With RPBE//rev-vdW-DF2, we obtain for H2* → 2 H* on Cp-precovered Mo(110) (2.3 Cp/nm²) (lateral cell area: 1.75 nm²) (remark: an adsorbed state may be short-lived) an activation barrier from the adsorbed reactant of 0.03 eV.
With r²SCAN+rVV10//rev-vdW-DF2, we obtain for the reaction cyclo[CH2CH2CH2CHCHCH]* → chd* + H* on Ru/Si-terminated CsCl-type RuSi(110) (chd: 1,3-cyclohexadiene) (remark: the same calculation in rev-vdW-DF2 missed its lab check) an activation barrier from the adsorbed reactant of 0.72 eV.
Calculations on the reaction Ni(Me-amd)2* → Ni(Me-amd)* + Me-amd* on Si-terminated NiSi2(111) (Me-amd: N,N'-dimethylacetamidinate) with RPBE//rev-vdW-DF2 yield an activation barrier from the adsorbed reactant of 0.47 eV and an energy of the transition state relative to the gas-phase reactant of -1.39 eV.
Calculations on SiH2Cl2* dissociation to SiH2Cl* + Cl* over Br-precovered (8.8 nm⁻²), Si-terminated C54-TiSi2(111) (lateral cell area: 1.36 nm²) with rev-vdW-DF2 (remark: this method missed its lab check on clean surfaces' barriers; the surface itself rearranges; the layer rearranges into a lower form than its reference; the layer has a lower arrangement that the search missed; counts from the reactant's rearranged layer; the top may be too high, as its layer is in a higher form than the reactant's; the search may have missed a lower arrangement of the layer; may include a further rebuilding of the surface; the layer is metastable; only an estimate, as no saddle converged) yield an activation barrier from the adsorbed reactant of 2.85 eV.
Calculations on the splitting of SiI3OH* into SiI3* and OH* on the tetragonal MoSi2(112) surface with silicon as the outermost layer with optB88-vdW//rev-vdW-DF2 (remark: the same calculation in rev-vdW-DF2 missed its lab check; only an estimate, as no saddle converged; further bonds break past the saddle) yield an activation barrier from the adsorbed reactant of 0.05 eV and an energy of the transition state relative to the gas-phase reactant of -0.88 eV.
With r²SCAN+rVV10//rev-vdW-DF2, we obtain for the elementary step Ir(cyclo[CH2CHCHCHCHCH])(ads) → Ir(ads) + cyclo[CH2CHCHCHCHCH](ads) on the Ir(111) surface (remark: the same calculation in rev-vdW-DF2 missed its lab check) an activation barrier from the adsorbed reactant of 0.62 eV.
Calculations on the elementary step C2H4* → 2CH2* on Ti5Si3(0001) (Si/Ti-terminated) with RPBE//rev-vdW-DF2 (remark: its magnetic state may differ from rev-vdW-DF2's; the program warned about an electronic state) yield an activation barrier from the adsorbed reactant of 1.36 eV and an energy of the transition state relative to the gas-phase reactant of 0.29 eV.
Calculations on *AlH3Br → *AlH2Br + *H on Al3Ti(110) (Al-terminated) with r²SCAN+rVV10//rev-vdW-DF2 (remark: the same calculation in rev-vdW-DF2 missed its lab check) yield an activation barrier from the adsorbed reactant of 0.13 eV.
With r²SCAN+rVV10//rev-vdW-DF2, we obtain for the reaction CO2* → CO* + O* on W(110) (remark: the same calculation in rev-vdW-DF2 missed its lab check) an activation barrier from the adsorbed reactant of 0.18 eV and an energy of the transition state relative to the gas-phase reactant of -1.71 eV.
With optB88-vdW//rev-vdW-DF2, we obtain for SiCl_ads → Cl_ads + Si_ads on the (0001) surface of cobalt (remark: the same calculation in rev-vdW-DF2 missed its lab check) an activation barrier from the adsorbed reactant of 0.47 eV.
Calculations on the reaction SiH2OC(CF3)(CHC(CF3)(O))* → hfac* + SiH2* on Cu(111) (hfac: hexafluoroacetylacetonate) with r²SCAN+rVV10//rev-vdW-DF2 (remark: the same calculation in rev-vdW-DF2 missed its lab check) yield an activation barrier from the adsorbed reactant of 0.57 eV.
Calculations on the reaction CH3CH* → CH3C* + H* on Mo/N-terminated β-Mo2N(001) with r²SCAN+rVV10//rev-vdW-DF2 (remark: the same calculation in rev-vdW-DF2 missed its lab check) yield an activation barrier from the adsorbed reactant of 0.03 eV.